Simulation summary

Calculations on the wurtzite polymorph of AlN with As substituting for 4.17 of every 100 anions (Al$_{48}$N$_{46}$As$_2$ cell at zero stress, uniform ferroelectric switching through the h-BN-like structure) with r2SCAN (remark: the same calculation in r2SCAN+rVV10 missed its lab check; real films switch at far lower fields) yield an intrinsic E$_c$ from the steepest slope of the path (forward) of 45.9 MV/cm and an intrinsic switching field from the maximum slope of the energy path, backward of 45.9 MV/cm.
With rev-vdW-DF2, we obtain for Rh(CH$_2$CHCH$_2$)$_2$ on I-precovered Rh(111) (3.8 I/nm²) (periodic surface cell of 1.57 square nanometres) a net Bader charge of the adsorbate of -0.13 e, an adsorption-induced work function change of -0.17 eV and a highest harmonic wavenumber of the adsorbate of 3104 cm^-1.
With HSE06, we obtain for V_Si near the Si$_3$N$_4$/Si(111) interface (1.7 Å into the Si from interface 1, Si coordination 4) (remark: one site in one model; one charge is only metastable; this method missed its lab check; includes rebonding) a charge transition level above the Si VBM for -1 → -2, at the fixed geometry of the initial charge state of 1.50 eV, an E$_{rel}$ (q: -1 → -2, after the vertical transition) of 0.33 eV, a charge transition level above the Si VBM for -2 → -1, at the fixed geometry of the initial charge state of 0.90 eV, an E$_{rel}$ (q: -2 → -1, after the vertical transition) of 0.27 eV and an offset ΔQ of the potential energy minima in the configuration coordinate diagram, -1/-2 of 2.6 amu^½ Å.
Calculations on (Y, Al) co-substituted perovskite BaTiO$_3$ (6 Y on Ba sites and 6 Al on Ti sites per 8 formula units) (single SQS, relaxed to zero stress) with r2SCAN+rVV10 (remark: not checked against measurements) yield an energy measured from the phase-separated perovskites 0.25 BaTiO$_3$ + 0.75 YAlO$_3$ of 329.6 meV per formula unit.
Calculations on the band of the C-H stretch of CH3 bonded to N (the 4th highest in wavenumber of 6 such; 2 modes per cell) at the reacting site after the step Hf(NMe2)4 → Hf(NMe2)3* + NMe2* on pristine AlN(10$\bar{1}$0) (slab model with a cell area of 0.9 nm²) with PBEsol (remark: not checked against measurements; the product may have lower forms; rough, from few k-points) yield an IR band intensity per simulation cell (sum over both field directions parallel to the surface) of 24 km/mol.
Calculations on the mean spectrum of 8 random O atoms in amorphous InGaZnO_x (In/Ga/Zn molar ratio 1/3/6) (pristine structure from quench run 8, 1 eV line broadening, absolute energy scale set by the measured peak of ZnO) with r2SCAN with a full core hole (remark: such values missed their lab check; a learned potential made the glass) yield a leading-edge position of the O K-edge XAS at σ$_{abs}$ = 0.25 Mb of 532.15 eV, an intensity-weighted mean energy of the O K-edge absorption (528–548 eV) of 538.58 eV and a photon energy hν of the single maximum in the O K-edge photoabsorption cross-section of 534.9 eV.
With DD-r2SCAN, we obtain for P on Si's site next to Y on Zr's site in ZrSiO4 (space group I41/amd) (in its lowest form at each charge) (remark: the supercell may bias an open shell's anisotropy; not checked against measurements) a minimum eigenvalue of the elastic dipole tensor P(q = +1), electron chemical potential at the VBM (positive for a defect that expands the host) of 5.8 eV, an elastic dipole P$_{mid}$ (intermediate eigenvalue, positive for outward expansion of the crystal), charge +1, E$_F$ = VBM of 10.2 eV and a maximum principal elastic dipole, charge +1, E$_F$ − E$_{VBM}$ = 0 (positive for expansion) of 15.9 eV.
With r2SCAN+rVV10, we obtain for the ligand transfer O* + COF2 → O-COF* + F*, which hands F to a top Si atom (originally bonded to 4 O) on amorphous SiO$_2$ at a free-OH density of 1.4 nm⁻² (in-plane supercell area: 1.45 nm2) (remark: one patch of a glass that a learned potential made; the site is in a strained three-membered ring; the surface is metastable, as it has a lower form) a F-Si separation at the saddle point (bond formed in the reaction) of 2.05 Å, a C-O separation at the saddle point (bond formed in the reaction) of 1.63 Å, a carbon-fluorine distance in the transition-state geometry, for the bond that breaks of 1.58 Å and an ω$_{imag}$ at the TS, lower bound on its absolute value of 293 cm^-1.
With r2SCAN, we obtain for Bi on La's site in hexagonal La2O3 (space group P-3m1) (net spin 1 μB at charge +1 and 0 μB at charge 0) (remark: one charge is never the lowest (negative U); the host itself traps this carrier about as well; this method missed its lab check) a (+/0) charge transition level above the VBM of 0.34 eV and a (+/0) charge transition level below the CBM of 3.88 eV.
With optB86b-vdW on r2SCAN geometries, we obtain for a Ni dopant on an Al site (Ni$_{Al}$) in OsAl (space group Pm$\bar{3}$m) (rich limits from the elemental reference phases or the onset of spontaneous vacancy formation, neglecting secondary compound phases) (remark: not checked against measurements) a dissolution energy of Ni from bulk Ni (Os-rich) of 0.65 eV and a dissolution energy of Ni from bulk Ni (Al-rich) of 1.39 eV.
With PBEsol, we obtain for a freestanding [110]-oriented nanowire, 0.46 nm in diameter, of Ni (space group Fm$\bar{3}$m) (4 atoms/cell) (remark: this method missed its lab check on elements' work functions) a WF of 4.65 eV.
With CCSD(T)//ωB97X-D3(BJ), we obtain for the fragmentation of an isolated SiH(NiPr$_2$) molecule into SiH⁻ and NiPr$_2$ upon electron attachment (remark: not checked against measurements) a thermochemical threshold at 0 K of 2.81 eV.